Calculations on the Si-terminated C54 TiSi$_2$(111) slab with O substituted at one Si site 0.6 Å below the surface (lattice constants ordered a < b < c, oxygen displaced from the site upon relaxation) with BEEF-vdW on rescaled rev-vdW-DF2 geometries (remark: the same calculation in rev-vdW-DF2 missed its lab check on pure metals; the clean surface is partly reconstructed) yield a substitution energy (O taken from gaseous H2O minus H2, Si returned to solid Si) of -0.39 eV and a segregation energy (from the like site 4.4 Å deep, negative if this site is favored) of -2.27 eV.

With ωB97M-V//ωB97X-D3(BJ), we obtain for gaseous Sr(O2CH) (name: (formato)strontium) a Sr 5s share of the orbital emptied by vertical ionization of 84 %, a share of the orbital emptied by vertical ionization that lies outside the free atoms' occupied shells of 12 % and a root-mean-square radius of the orbital emptied by vertical ionization of 2.4 Å.

With PBE0-D3(BJ), we obtain for gaseous Hf(NMe2)3(NC4H8) (NC4H8: pyrrolidino) a dipole moment of 0.33 D, a HOMO energy of -5.72 eV, a calculated HOMO-LUMO gap of 5.41 eV, a zero-point energy of 950.1 kJ/mol, a standard entropy at 298 K of 657 J/(mol K) and a harmonic wavenumber of the strongest infrared band of 2964 cm-1.

With DFT (PBEsol), we obtain for InTaS$_2$ (P-6m2) (after r2SCAN structural relaxation) a ballistic conductance per area (across the (0001) plane) of 0.220 ×10¹⁵ S/m², a ballistic conductance per area (across the (10-10) plane) of 0.360 ×10¹⁵ S/m², a ballistic conductance per area (across the (11-20) plane) of 0.357 ×10¹⁵ S/m² and a ballistic conductance per area (across the (10-11) plane) of 0.364 ×10¹⁵ S/m².

With HSE06 on r²SCAN geometries, we obtain for a Ga atom (with a share of the trapped electrons; neighbours O at 1.87 and 2.03 Å; nearest metal Zn at 2.53 Å; 3.81 Å from the defect) at interstitial H (charge -1; as a hydroxyl; nearest metals Ga at 2.2 Å, Zn at 2.4 Å, In at 2.7 Å, Ga at 2.8 Å and Zn at 2.9 Å) in amorphous InGaZnO4 of low density (5.53 g/cm³) (remark: such values missed their lab check; a learned potential made the glass; metals trap two of the electrons, and in HSE06 such forms are almost never as stable as charge +1; includes a lasting rearrangement of the glass; the sign means little, as η is near 1) a quadrupole coupling C_Q of ⁷¹Ga of 45.2 MHz and a field-gradient asymmetry η of 0.98.

With r²SCAN+rVV10 on r²SCAN geometries, we obtain for Na interstitial in a-Ta$_3$N$_5$ (q = +1, midgap Fermi level, mean over the most stable site in each supercell) (remark: not checked against measurements; a learned potential made the glass) a solution energy (against bulk Na) of -2.73 eV and a solution energy (against a free Na atom) of -3.87 eV.

With binary-encounter-Bethe (BEB) theory on Hartree-Fock orbitals with an ωB97M-V threshold, we obtain for gaseous TiF4(OMe2) (name: (dimethyl ether)tetrafluorotitanium) (remark: not checked against measurements; Hartree-Fock's electronic state may differ from DFT's) a peak total electron-impact ionization cross section of 12.8 Å² and an electron energy at the peak of the ionization cross section of 106 eV.

With DD-PBE0 on HSE06 geometries, we obtain for interstitial hydrogen in disilicon dinitride oxide (Cmc2$_1$) (charge 0, spin 1/2, about Cs symmetry, nucleus: N with 3 Si at 1.72 to 1.73 Å, 2.92 Å from the atom with the most spin, mean of 2 alike) (remark: this charge is never the stable one) an isotropic ¹⁴N hyperfine coupling a of 0.38 MHz, an axial ¹⁴N hyperfine coupling b (A∥ = a + 2b) of 0.49 MHz, a quadrupole coupling eQVzz/h of ¹⁴N of -2.26 MHz and a net spin on the atom (in its Voronoi cell) of 0.006 electrons.

With r²SCAN+rVV10, we obtain for β-Si$_3$N$_4$(10-10) with 9.1 × 10¹⁴ Cl atoms/cm² adsorbed on the previously clean surface (1.32 nm² surface cell) (remark: a rebuilt layer, which a real surface needn't reach; from a provisional projection) a mean Cl-N ICOHP (added Cl bonded to 1 N) of -7.61 eV and a mean Cl-N bond order ICOBI (added Cl bonded to 1 N) of 0.95.

Calculations on tricarbonyl(2,3-dimethylbutadiene)ruthenium adsorbed on native cobalt oxide, modelled as wurtzite CoO(0001) with 5.7 bridging OH/nm² (1.40 nm² supercell, gas pressure 10 Pa) with transition-state theory on r²SCAN+rVV10 (remark: not checked against measurements) yield a log10 of the equilibrium fractional coverage by the intact molecule, ignoring reactions (250 °C) of -7.1.

Calculations on a C atom (bonded to 3 H and C; C-C 1.52 Å; 2.9 Å above the adsorbate-free surface's top heavy atom) of intact adsorbed AlEt3 on clean Ir(111) (adsorbed at a surface density of 0.98 × 10¹⁴ per cm²) with PBEsol ΔSCF on r²SCAN+rVV10 geometries (remark: not checked against measurements; partly dissociated, with a bond stretched by over 18%) yield a core-level C 1s binding-energy shift (relative to C bonded to 3 H and C in gaseous AlEt3, after adding the adsorbate-free surface's work function) of -0.71 eV.

With scalar-relativistic r²SCAN, we obtain for the nitrogen–copper neutral-atom pair in isolation (lowest electronic state found, unrestricted calculation) a net number of unpaired spins (1.5 Å apart) of 2.

Calculations on a top Ti atom (originally bonded to 5 O) carrying 2 CF3COO (the surface has 2 H on its O atoms) on bare rutile TiO2(110) (1.15 nm² cell) with r²SCAN+rVV10 (remark: a state may be metastable; sensitive to the slab's thickness) yield a Bader charge of the Ti atom of 2.36 e, a total Bader charge of the ligands of -1.38 e, an outward displacement of the Ti atom of 0.64 Å, a length of the Ti atom's shortest bond to the surface of 1.91 Å and a number of the Ti atom's remaining bonds to the surface of 5.

With a collision-limit estimate on ωB97M-V//PBE0-D3(BJ) with Lindemann falloff, we obtain for the gas-phase reaction Mo((CH3)3CN)2Cl2 → Mo((CH3)3CN)2Cl + Cl (remark: not checked against measurements) a log10 of an upper bound on the rate constant in s⁻¹ (300 °C, in 100 Pa of N2) of -18.8.

Calculations on dissociative electron attachment to gas-phase TiF$_2$Cl$_2$ yielding TiF$_2$Cl⁻ + Cl with r²SCAN-D4//ωB97X-D3(BJ) (remark: not checked against measurements; a ground state's spin is unsure) yield a thermochemical threshold energy at 0 K of 3.04 eV.

Calculations on Cd-doped layered hexagonal ZnO (33.3% of cation sites, layers held flat) (relaxed lattice parameters and positions (zero stress), one Zn$_{32}$Cd$_{16}$O$_{48}$ SQS, no configurational averaging) with HSE06 on r²SCAN+rVV10 geometries (remark: this method missed its lab check) yield a calculated band gap (counting any defect levels) of 1.92 eV.

With PBEsol (partly with r²SCAN force constants) + T-matrix and Boltzmann transport, we obtain for tin incorporated on the antimony sublattice in aluminum antimonide (charge state -1, free-carrier scattering neglected, defect concentration 1 × 10²⁰ cm⁻³) (remark: the same calculation in r2SCAN missed its lab check on dopants that give free carriers; the defect's scattering is probably a little low; the change in the bonds probably reaches beyond the atoms calculated) a mean phonon-defect scattering rate (0.5 THz) of 0.0079 ns⁻¹, a mean phonon-defect scattering rate (1 THz) of 0.16 ns⁻¹, a mean phonon-defect scattering rate (1.5 THz) of 7.0 ns⁻¹, a mean phonon-defect scattering rate (2 THz) of 20 ns⁻¹ and a mean phonon-defect scattering rate (3 THz) of 4.7 ns⁻¹.

Calculations on the gas-phase reaction PtCl → Pt + Cl with ωB97M(2)//PBE0-D3(BJ) (remark: not checked against measurements; spin-orbit coupling is treated only roughly; a ground state's spin is unsure; the program warned about an electronic state) yield a bond dissociation enthalpy at 298 K of 293.0 kJ/mol.

With rev-vdW-DF2, we obtain for atomic Co overlayer on the Al-Co co-terminated (110) face of CoAl (surface cell area 0.91 nm²) (remark: at best metastable in rev-vdW-DF2) a work function (19.7 per nm²) of 5.35 eV and a mean Bader charge per adsorbate (19.7 per nm²) of -0.23 e.

Calculations on the gas-phase reaction HfF4 → HfF3 + F with ωB97M(2)//PBE0-D3(BJ) (remark: not checked against measurements) yield a bond dissociation enthalpy at 298 K of 660.6 kJ/mol.

Calculations on one Pt atom on free-standing monolayer h-BN with a Stone-Wales defect (where it lands from above) with r²SCAN+rVV10 (remark: the atom heals the defect) yield a Bader charge of Pt of -0.10 e, a Hirshfeld moment of Pt of 0.00 μB, a net spin moment of 0 μB and a shortest Pt-N distance of 2.00 Å.

Calculations on the Mo-terminated A15 Mo3Al(001) / 7 atomic planes of N-terminated rock-salt TiN(111) / Mo-terminated A15 Mo3Al(001) junction (bottom layer first, 3, 10 and 3 surface cells matched in that order, strain at most 3.1%, close-packed rows parallel) with r²SCAN + Landauer transport (remark: this method missed its lab check on sharp joins of pure metals; an idealized interface; may not be converged; a lower structure may exist) yield a specific resistance of 4.98 fΩ m², a mean electron reflection probability of 74.8 % and a Landauer conductance per area of 0.1502 ×10¹⁵ S/m².

With HSE06 hybrid DFT, we obtain for interstitial Ag in rutile SnO2 (P42/mnm) (remark: a lower state may be missing; less sure for a partly filled d or f shell; the host's gap may be too narrow; this method missed its lab check) a transition level above valence band (+3/+2) of 0.33 eV, a transition level below conduction band (+3/+2) of 2.53 eV, a transition level above valence band (+2/+1) of 1.25 eV and a transition level below conduction band (+2/+1) of 1.61 eV.

Calculations on the zirconium–indium neutral-atom pair in isolation (lowest-energy state found, classical scattering from the repulsive branch, as a function of c.m. collision energy) with scalar-relativistic PBE0 (remark: not checked against measurements) yield a momentum-transfer cross section (at 100 eV) of 5.24 Å², a momentum-transfer cross section (at 300 eV) of 3.25 Å², a momentum-transfer cross section (at 1000 eV) of 1.83 Å² and a momentum-transfer cross section (at 3000 eV) of 0.981 Å².

With RPBE//PBE0-D3(BJ), we obtain for the gas-phase reaction AlH(CH3)Br → Al(CH3)Br + H (remark: not checked against measurements) a reaction enthalpy at 298 K of 317.1 kJ/mol.

With r2SCAN meta-GGA, we obtain for a Ti atom (bonded to 1 O at 1.78 Å and 5 N at 2.08 to 2.38 Å; bonded to the added O; 0.3 Å outside the electrode's outer plane) at interstitial O (2.0 Å into the amorphous SiO2 from the electrode's outer plane) in a stack of amorphous SiO$_2$ layer between (001)-oriented TiN electrodes with an additional 1.7 oxygen atoms per square nanometre (remark: one small model of the interface) a Bader charge of Ti (ground state) of 2.06 e.

Calculations on the reaction O-H* + EtI → O-C2H5* + HI (EtI = iodoethane) on amorphous SiO2 with 4.1 OH per nm² (1.45 nm² cell) with HSE06-D3(BJ)//r²SCAN+rVV10 (remark: not checked against measurements; one patch of a glass that a learned potential made; the slab has a lower form) yield a reaction energy (from the separated reactants to the adsorbed products) of -0.27 eV, a reaction energy (from the separated reactants to the separated products) of 0.33 eV and a desorption energy of the gaseous product of 0.61 eV.

Calculations on GaEt3 adsorbed on bare monoclinic ZrO2(-111) (associative (non-dissociative) adsorption at 0.75 nm⁻²) with HSE06-D3//r²SCAN+rVV10 (remark: not checked against measurements) yield an adsorption energy (negative if bound) of -2.00 eV.

Calculations on the gas-phase ligand exchange Zn(CH3)2 + SiH3N(CH3)2 → Zn(N(CH3)2)(CH3) + SiH3CH3 with transition-state theory with Eckart tunneling on CCSD(T)//ωB97X-D3(BJ) (remark: not checked against measurements; its basis overbinds saddles with such heavy atoms, so the barrier is probably too low) yield a log10 of the rate constant in cm³ molecule⁻¹ s⁻¹ (100 °C, high-pressure limit) of -25.3, a log10 of the rate constant in cm³ molecule⁻¹ s⁻¹ (200 °C, high-pressure limit) of -23.2, a log10 of the rate constant in cm³ molecule⁻¹ s⁻¹ (300 °C, high-pressure limit) of -21.7 and a log10 of the rate constant in cm³ molecule⁻¹ s⁻¹ (400 °C, high-pressure limit) of -20.7.

With harmonic transition-state theory on optB88-vdW//rev-vdW-DF2, we obtain for the dissociation of Al(Me-amd)Cl$_2$* to Al(Me-amd)Cl* and Cl* on Al/Sc-terminated Al$_3$Sc(111) (Me-amd: N,N'-dimethylacetamidinate) (remark: the same calculation in rev-vdW-DF2 missed its lab check on barriers; an earlier saddle may be higher) a log10 of the backward rate constant in s⁻¹ (300 °C, per site at unit coverages) of 9.5 and a log10 of the reaction probability per collision from the gas (300 °C) of 0.0.

Calculations on an O vacancy with added H near the interface of SiO2 on the polar faces of GaN (0.7 Å into the amorphous SiO2 from interface 1, the Ga face, (0001), of GaN against SiO2) with HSE06 hybrid DFT (remark: one site in one model; includes a wider rearrangement of the stack; this method missed its lab check) yield a transition level above valence band of GaN (+1/-1) of 2.60 eV.

With r2SCAN meta-GGA, we obtain for interstitial carbon in aluminum nitride (Cs geometry, charge q = 0) (remark: the ground state's spin is unsure) a bond length C-N (at the defect) of 1.311 Å and a net spin moment of 2 μB.